Computed values

Compound & Space group & Method & Remark & Enthalpy of mixing ΔH_mix from the Cmc21 end members Sr2Nb2O7 and Sr2Sb2O7 [meV per atom] \\
\hline
monoclinic Sr4Nb3SbO14 & Cm & PBEsol & doubtful: the cell and its end members may not have kept one structure & -5.919 \\